First-principles data

Q: What does DD-PBE0 on HSE06 geometries give for the vacancy-B pair (V$_\text{Mg}$–B$_\text{Mg}$) in MgO (charge 0, spin 1/2, about Cs symmetry, nucleus: Mg with 6 O at 2.03 to 2.14 Å, 2.14 Å from the atom with the most spin, mean of 2 alike, the higher in isotropic coupling's size of 2 such) (remark: HSE06, which gave the structure, may spread the hole too far; the isotropic part lacks core polarization)?
A: The isotropic hyperfine constant a(²⁵Mg) is 2.12 MHz and the b(²⁵Mg) = (A∥ − a)/2 is -0.26 MHz.